Computed values

r²SCAN predicts that a Vac(Cu)^{0} center in hexagonal Ni2Cu3Al3 (P-62m, No. 189) (24-atom simulation cell) has a DOS within ~0.4 eV of E_F of 0.327 states/eV per atom. GGA-PBEsol gives monoclinic Sc4SbTe4 (C2/m, No. 12) a DOS within ~0.4 eV of E_F of 0.352 states/eV per atom. r²SCAN predicts that an As(Si) center (6-fold site) in hexagonal TaMoSi (P-62m, No. 189) (1 of 9 replaced) has a DOS within ~0.4 eV of E_F of 0.300 states/eV per atom. HSE predicts that a Ti(Mn)^{0} center in tetragonal Ti3MnRh2 (P4/mmm, No. 123) (24-atom simulation cell) has a DOS within ~0.4 eV of E_F of 0.558 states/eV per atom. SOGGA predicts that an Au(Ni) center in orthorhombic CaNiGa4 (Pmma, No. 51) (1 of 4 replaced) has a DOS within ~0.4 eV of E_F of 0.349 states/eV per atom. r²SCAN predicts that a neutral Sn vacancy (site 1 of 6) in Sn6Ge9Si (Cm) (32-atom cell) has a DOS within ~0.4 eV of E_F of 0.191 states/eV per atom. HSEsol gives a Vac(W)^{0} center in tetragonal NbWMo6 (P4/mmm, No. 123) (32-atom simulation cell) a DOS within ~0.4 eV of E_F of 0.493 states/eV per atom. vdW-DF2 gives rhombohedral CaYSeS (R3m, No. 160) a DOS within ~0.4 eV of E_F of 0.376 states/eV per atom.